DFT results

Mg4TeSe3 (space group P-3m1, #164) was studied in r²SCAN+rVV10, where its K0 equals 63 GPa.

Ni3NaO6 (space group C2/m, #12) was studied in r²SCAN+U+rVV10, where its K0 equals 79 GPa.

Ni2Sn (space group P63/mmc) was studied in r²SCAN, where its K0 equals 166 GPa.

Within r²SCAN, Ga8C3N4 (space group R-3m, #166) is found to have a K0 of 161 GPa.

Within r²SCAN+U, Cs3TlMo2(SO4)6 (space group P-3) is found to have a K0 of 27 GPa.

Ta2ZrC3 (space group Immm, #71) was studied in r²SCAN, where its K0 equals 302 GPa.

Ti2Ge (space group Pnma, #62) was studied in r²SCAN, where its K0 equals 130 GPa.

Within r²SCAN+rVV10, MgCaTeSe (space group P63mc, #186) is found to have a K0 of 52 GPa.

Within r²SCAN, Al2Nb3C2 (space group I4/mmm, #139) is found to have a K0 of 190 GPa.

Within r²SCAN+rVV10, MgLi6Te4 (space group Fd-3m, #227) is found to have a K0 of 25 GPa.

Within r²SCAN, SnZr3O (space group Cmcm, #63) is found to have a K0 of 145 GPa.

Within r²SCAN, SrLi2O2 (space group P-3m1, #164) is found to have a K0 of 84 GPa.

LiZn10GaGe8Se16S12 (space group C2) was studied in r²SCAN+rVV10, where its K0 equals 43 GPa.

Within r²SCAN+U, Cu6GdLa17O36 (space group C2/m, #12) is found to have a K0 of 129 GPa.

Within r²SCAN, Zr4Ca3NaN8 (space group R-3m, #166) is found to have a K0 of 162 GPa.

GaAl3Sb4 (space group I-42m) was studied in r²SCAN, where its K0 equals 55 GPa.

Ti4Ge4Sb3Te (space group P4/nmm, #129) was studied in r²SCAN+rVV10, where its K0 equals 74 GPa.

Ga2Ir5La2 (space group R-3m, #166) was studied in r²SCAN, where its K0 equals 185 GPa.

Within r²SCAN+rVV10, Cs2NaGdH4F2 (space group I4/mmm) is found to have a K0 of 25 GPa.

AlSi2C2N (space group Cmc21, #36) was studied in r²SCAN+rVV10, where its K0 equals 222 GPa.

Within r²SCAN, FeSi22O44(PO4) (space group P1) is found to have a K0 of 39 GPa.

Pt4U2K (space group Immm, #71) was studied in r²SCAN, where its K0 equals 96 GPa.

Ga2PtPd (space group Fm-3m, #225) was studied in r²SCAN, where its K0 equals 173 GPa.

Within r²SCAN, Rh2AlY2F15 (space group R-3c, #167) is found to have a K0 of 26 GPa.

Al2S3 (space group C2/m, #12) was studied in r²SCAN, where its K0 equals 84 GPa.

Al3AsP2 (space group Cmc21, #36) was studied in r²SCAN, where its K0 equals 85 GPa.

Within r²SCAN+rVV10, NaScTe2 (space group R-3m) is found to have a K0 of 37 GPa.

Within r²SCAN+rVV10, RbSiH2F3 (space group R3m, #160) is found to have a K0 of 10 GPa.

Within r²SCAN+rVV10, SnHfLiP3 (space group P-3m1, #164) is found to have a K0 of 51 GPa.

SnTi2O6 (space group I41/amd, #141) was studied in r²SCAN+U, where its K0 equals 189 GPa.

Ti2Li2As2O (space group I4/mmm, #139) was studied in r²SCAN, where its K0 equals 75 GPa.

Sn5Au3La2 (space group Cmc21, #36) was studied in r²SCAN, where its K0 equals 63 GPa.